DFT results

Ru in the Mo Σ17 (530)[001] symmetric tilt GB (bcc), on a Mo site at a distance of 1.9 Å from the grain boundary plane, 1 solute atom per 0.87 nm² of boundary; r2SCAN (remark: this method missed its lab check); solute segregation energy, referenced to a substitutional site in bulk Mo (negative values favour segregation): -0.51 eV